DFT results

We ran LAK on r²SCAN geometries on an In atom (neighbours O at 2.06, 2.10, 2.10, 2.18 and 2.21 Å; nearest metal In at 3.17 Å; 4.57 Å from the defect) at an O vacancy (charge +1; the missing O was bonded to 2 In and 1 Ga; nearest metals In at 1.9 Å, In at 2.0 Å, Ga at 2.6 Å, Ga at 2.7 Å and In at 3.5 Å) in amorphous InGaZnO4 (remark: a learned potential made the glass) and found that its s-orbital spin population in the atom's PAW sphere is 0.001 electrons, its p contribution to the atom's net spin in its projector augmented-wave (PAW) sphere is 0.000 electrons and its on-site d spin population (PAW sphere) is 0.000 electrons.